DFT results

1. Ba3SrTa2O9 (#164), (11-20) biaxial strain, ε = +0.8%: PET-MAD-S 1.6 (machine-learned potential) energy relative to the unstrained cell 1.051 meV/atom, mean in-plane stress, positive in tension 1.338 GPa
2. K3Cl2Br (#139), uniaxial strain ε = +1% along [110]: DFT (PBEsol) energy relative to the unstrained cell 0.305 meV/atom, uniaxial stress, positive in tension 0.364 GPa
3. Ca6As2Cl3Br3 (#47), (001) biaxial strain, ε = -4.5%: PET-OMat-S+D3(BJ) (machine-learned potential) energy relative to the unstrained cell 43.47 meV/atom, mean in-plane stress, positive in tension -6.329 GPa
4. InGa3As3Sb (#8), uniaxial strain ε = +1.5% along [001]: DFT-LDA energy relative to the unstrained cell 1.637 meV/atom, uniaxial stress, positive in tension 1.384 GPa
5. zinc-blende GaN (#216), uniaxial strain ε = +0.8% along [001]: GFN1-xTB (tight binding) energy relative to the unstrained cell 0.262 meV/atom, uniaxial stress, positive in tension 0.820 GPa
6. CuSnO2, isolated sheet, ε_biax = +2.25% in plane: DFT (PBEsol) energy relative to the unstrained cell 11.38 meV/atom, mean in-plane stress, positive in tension 2.270 N/m
7. α-quartz SiO2 (#154), +2% biaxial strain parallel to (0001), zero out-of-plane strain: non-SCC DFTB (tight binding) energy relative to the unstrained cell 2.242 meV/atom, mean in-plane stress, positive in tension 1.409 GPa
8. PtNiGa2 (P4/mmm), -1.2% biaxial strain in the (001) plane: MACE-MPA-0 (machine-learned potential) (remark: doubtful: it relaxed to a cell whose proportions differ from the given one's by over 8%) energy relative to the unstrained cell 1.024 meV/atom, mean in-plane stress, positive in tension -0.830 GPa
9. LiAlSn2O6 (R3), +2.4% biaxial strain in the (0001) plane: rigid-ion Morse (force field) energy relative to the unstrained cell 13.49 meV/atom, mean in-plane stress, positive in tension 8.316 GPa
10. chalcopyrite CuInSe2 (#122), (001) biaxial strain, ε = -1%: DFT (PBE) energy relative to the unstrained cell 1.040 meV/atom, mean in-plane stress, positive in tension -0.593 GPa
11. CdZnSe2 (#160), (0001) biaxial strain, ε = +4.5%: PBE+D3(BJ) (remark: doubtful: it includes the strain energy of another functional's geometry) energy relative to the unstrained cell 25.88 meV/atom
12. Sc3BSn (#221), uniaxial strain ε = +1% along [111]: PET-OMat-S (machine-learned potential) energy relative to the unstrained cell 0.922 meV/atom, uniaxial stress, positive in tension 1.471 GPa
13. Al4P3Sb (#160), uniaxial strain ε = +1% along [0001]: GFN1-xTB (tight binding) energy relative to the unstrained cell 0.805 meV/atom, uniaxial stress, positive in tension 1.163 GPa
14. WMo3S6Se2 (#156), +4.5% biaxial strain parallel to (0001), zero out-of-plane strain: GFN1-xTB (tight binding) (remark: doubtful: it relaxed to a cell whose proportions differ from the given one's by over 8%) energy relative to the unstrained cell 40.78 meV/atom, mean in-plane stress, positive in tension 7.402 GPa
15. CdZnSeTe (Pmm2), +2% biaxial strain in the (001) plane, other dimensions held: Stillinger-Weber (force field) energy relative to the unstrained cell 8.089 meV/atom, mean in-plane stress, positive in tension 2.244 GPa
16. MgZn5O6 (#146), (0001) biaxial strain, ε = +1%: MACE-MPA-0 (machine-learned potential) energy relative to the unstrained cell 1.574 meV/atom, mean in-plane stress, positive in tension 2.011 GPa